DFT results

optB86b-vdW run on α-ThSi2-type lanthanum disilicide (space group I4₁/amd) finished: lattice constant a = 4.316 Å, lattice constant c = 13.860 Å; vs experiment: a = 4.27, c = 13.74 Å (ThSi2 type)